Computed values

According to B3LYP-D4/C-PCM with no outer waters, the aqueous [Si(C2H2O3)(OH)2(H2O)] complex (trigonal bipyramidal, singlet, ligand bound by 1 alcohol O and 1 carboxyl O; ligand, in any protonation state: glycolate) has a max. harmonic vib. freq. of 3817 cm⁻¹. According to B3LYP-D4/C-PCM with no outer waters, the monocation [Co(C2H2N3)(H2O)5]⁺ in water solution (octahedral, quartet, ligand bound by 1 ring N; ligand, in any protonation state: 1,2,3-triazole) has a max. harmonic vib. freq. of 3827 cm⁻¹. At the B3LYP-D4/C-PCM with no outer waters level, the [HfF(H2O)7]³⁺ complex in water (trigonal dodecahedral, S = 0) shows a max. harmonic vib. freq. of 3821 cm⁻¹. According to B3LYP-D4/C-PCM with no outer waters, [TeO2F2(OH)2]2- (solvent: water) (octahedral, spin multiplicity 1) has a max. harmonic vib. freq. of 3748 cm⁻¹. According to B3LYP-D4/C-PCM with no outer waters, [MoO3(C2O4)]2- (solvent: water) (distorted trigonal bipyramidal, singlet, ligand bound by 2 carboxyl O; ligand, in any protonation state: oxalate) has a max. harmonic vib. freq. of 1717 cm⁻¹. According to B3LYP-D4/C-PCM with no outer waters, the monocation [Ru(C5H7O2)(H2O)4]⁺ in water solution (octahedral, singlet, ligand bound by 2 carbonyl O; ligand, in any protonation state: acetylacetonate) (remark: a structure keeps a stray imaginary mode) has a max. harmonic vib. freq. of 3808 cm⁻¹. According to B3LYP-D4/C-PCM with no outer waters, the aqueous [Ca(C3H2O4)(H2O)7] complex (square antiprismatic, singlet, ligand bound by 1 carboxyl O; ligand, in any protonation state: malonate) has a max. harmonic vib. freq. of 3847 cm⁻¹. At the B3LYP-D4/C-PCM with no outer waters level, [Pb(C2H7NO)(H2O)4]2+ (solvent: water) (distorted pentagonal pyramidal, singlet, ligand bound by 1 alcohol OH and 1 amine N, protonated at coordinated alcohol O; ligand, in any protonation state: ethanolamine) shows a max. harmonic vib. freq. of 3839 cm⁻¹.